Computed values

| compound | symmetry | system | functional | remark | result |
|---|---|---|---|---|---|
| Si2H6(ads) → SiH3SiH2(ads) + H(ads) on Mo3Si(110) (Si termination, F precoverage 17.7 nm⁻²) | - | lateral cell area: 1.35 nm² | rev-vdW-DF2 | this method missed its lab check on clean surfaces' barriers; the surface itself rearranges; the layer rearranges into a higher form than its reference, and a lower one may exist | apparent activation barrier, referenced to the gas-phase reactant 2.32 eV |
| Sn in place of one Si atom 5.1 Å below the Si/Ti-terminated Ti5Si3(0001) surface | - | - | RPBE on rescaled rev-vdW-DF2 geometries | the same calculation in rev-vdW-DF2 missed its lab check on pure metals | E_f(Sn_Si) with μ_Sn from solid α-Sn and μ_Si from solid Si 1.59 eV |
| Sb diffusion along the (10-12)[1-210] symmetric tilt grain boundary in hcp Ru | - | - | DFT (r2SCAN) | this method missed its lab check | migration barrier of the Sb_Ru–V_Ru complex in the [1-210] direction 2.57 eV; migration barrier of the Sb_Ru–V_Ru complex in the [10-1-1] direction 3.04 eV |
| bare bixbyite Y2O3(111) | - | reaction YCl3* + CO(g) → YCl3(CO)* at a top Y atom (originally bonded to 5 O), 1.94 nm² cell | ωB97M-V//r²SCAN+rVV10 | not checked against measurements; a state may be metastable | ligand-uptake reaction energy 0.21 eV |
| rutile TiO2 | - | Ta_Ti center, spin-polarized, total moment 0 μB at charge state +1 and 1 μB at charge state 0 | HISS | depends on the cell's size; such values missed their lab check | vertical absorption energy for exciting an electron from the defect at charge 0 to the conduction band 1.84 eV |
| unpassivated germanium (100) in the p(2×2) tilted-dimer structure | - | C atom (bonded to 2 C and Co, and to Ge of the surface) of intact adsorbed dicobalt hexacarbonyl tert-butylacetylene, surface coverage 0.78 nm⁻² | PBEsol ΔSCF on r²SCAN+rVV10 geometries | not checked against measurements; partly dissociated, with a bond stretched by over 18% | core-level C 1s binding-energy shift (relative to C bonded to 2 C and 2 Co in gaseous CCTBA) -1.75 eV |
| atomic H adsorbed on Si-terminated PtSi(011) (axes b < a < c) precovered with 6.3 Cl per nm² | - | 1.58 nm² cell | rev-vdW-DF2 | this method missed its lab check on clean surfaces; the surface itself rearranges | ΔE_form, H2(g) reference -0.04 eV; weakening of adsorption relative to the clean surface (positive if weaker) 0.60 eV |
| alpha-Al2O3 | R-3c | Cu_i–La_Al center, charge 0, spin 1/2, about C1 symmetry, nucleus: Al with 6 O at 1.77 to 2.11 Å, 4.08 Å from the atom with the most spin | hybrid DFT (HSE06) | this charge is never the stable one | ²⁷Al quadrupolar coupling constant -15.5 MHz; EFG asymmetry parameter η 0.05; N↑ − N↓ in the atom's Voronoi cell 0.006 electrons; l = 0 projected spin population in the atom's PAW sphere 0.003 electrons; integrated p spin density inside the atomic PAW sphere 0.003 electrons; integrated d spin density inside the atomic PAW sphere 0.001 electrons |